Compound	Symmetry	Theory	Bulk DOS at the Fermi level [states/(eV atom)]
Ta₂Si	I4/mcm	r²SCAN	0.480